samarium copper oxide SmCuO2 in R-3m, (01-15) surface plane, terminated by half a layer of SmO2 over Cu, from the bulk band edges
functional: DFT-r2SCAN
remark: 4f levels left out
ionization potential: 5.18 eV

Zn3TeS2(010) in Cc, terminated by ZnTeS over Zn, from the bulk band edges
functional: DFT-r2SCAN
ionization potential: 5.79 eV

manganese selenite(001) in P21/c, terminated by O over Se, from the bulk band edges
functional: r²SCAN+U
ionization potential: 5.94 eV

cesium tetrafluoroantimonate(III) in Pbam, (110) surface plane, terminated by Cs over F, from the bulk band edges
functional: DFT-r2SCAN
ionization potential: 5.97 eV

copper aluminum ditelluride(001) in Pm, terminated by Te over CuAl, from the bulk band edges
functional: r²SCAN+rVV10
ionization potential: 4.56 eV

FeIn(AsO4)2(110) in I-4m2, terminated by 2 O over FeAs, from the bulk band edges
functional: DFT-HSE06
ionization potential: 9.73 eV

strontium hexafluorozirconate(111) in Cmme, terminated by F (out of SrF) over F, F, Sr (out of SrF) and ZrF, from the bulk band edges
functional: DFT-HSE06
ionization potential: 10.72 eV

nickel gallate(011) in Imma, terminated by half a layer of Ni2Ga over O, from the bulk band edges
functional: r²SCAN+U
ionization potential: 5.08 eV

tin tetraborate(100) in Pmn21, terminated by SnO over B, from the bulk band edges
functional: DFT-r2SCAN
ionization potential: 5.25 eV

CaIr2P2 in P3221, (10-10) surface, ending in half a plane of P over Ca, from the bulk band edges
functional: DFT-r2SCAN
ionization potential: 3.63 eV

PbSnTe2 in P4/mmm, (100) surface, ending in half a plane of SnTe over PbTe, from the bulk band edges
functional: r²SCAN+rVV10
ionization potential: 4.15 eV

Sb2AsS2(10-1) in C2/m, terminated by S over Sb and As, from the bulk band edges
functional: r²SCAN+rVV10
ionization potential: 5.02 eV

indium gallium vanadium fluoride InGaVF6 in P312, (11-20) surface plane, terminated by F over F, F and InGaV, from the bulk band edges
functional: DFT-HSE06
ionization potential: 5.34 eV

GeAs4Se7 in P-3m1, (10-14) surface, ending in Se over Se and GeAs4Se3, from the bulk band edges
functional: r²SCAN+rVV10
ionization potential: 4.86 eV

barium platinum oxide Ba2PtO3 in Immm, (110) surface plane, terminated by Ba2PtO2 over O, from the bulk band edges
functional: DFT-r2SCAN
ionization potential: 3.17 eV

dicalcium manganate(101) in I4/mmm, terminated by half a layer of O over Ca, from the bulk band edges
functional: DFT-HSE06
ionization potential: 5.84 eV